First-principles data

ordered Ba₀.₅Sr₀.₅O (space group R3̄m, No. 166), sodium interstitial by the study of a defect (r2SCAN, against HSE06's band edges) => formation energy of the defect with the Fermi level at mid-gap, under growth conditions that favour it 0.77 eV, midgap interstitial formation energy E_form relative to the elemental phase 0.77 eV
HfDy₂O₅ (space group Cmcm, No. 63) by DFT-HSE06 (remark: 4f levels left out) => calculated lowest direct bandgap 5.82 eV